First-principles data

DFT (r2SCAN) predicts that DyFe5P3 (dysprosium iron phosphide) [Pnma] has a mean Bader basin volume (Dy) of 14.6 Å³, a mean Bader basin volume (Fe) of 11.0 Å³ and a mean Bader basin volume (P) of 16.6 Å³.